At the AM05 level, MgYCuP2 (#156) (remark: doubtful: the gap is so narrow that the bands may be crossed or inverted) shows a calculated Eg^dir of 1.146 eV. According to HISS, NaLuSb2O6 (#146) (same cell size and shape as NaLuBi2O6) has a calculated Eg^dir of 3.216 eV. At the HSE12s level, PbCd3S2Te2 (#156) (same cell size and shape as HgCd3S2Te2) shows a calculated Eg^dir of 1.472 eV. At the HSEsol level, W2MoS4Se2 (P-6m2) shows a calculated Eg^dir of 1.480 eV. According to B3PW91, NaKS (#129) has a calculated Eg^dir of 3.336 eV. According to HSE03, Ba3Ca3Bi2SbH3 (#155) (pressure: 4 GPa) has a calculated Eg^dir of 0.858 eV. According to DFT-PBEsol, Tl2PbGeBr6 (#146) has a calculated Eg^dir of 1.576 eV. According to DFT-PBEsol, ordered Cd0.5Hg0.25Zn0.25S (#160) (+1% [1-100] uniaxial strain) has a calculated Eg^dir of 0.504 eV.